DFT results

| Crystal | Space group | System | Functional | Result |
|---|---|---|---|---|
| ordered AgCuCl1.5Br0.5 | Pmm2, #25 | - | MACE-MPA-0 (machine-learned potential) | formation energy -0.38 eV per atom |
| In2Al3NP4 | R3m | at 2 GPa | GGA-PBEsol | ΔV/V0 -2.273 % |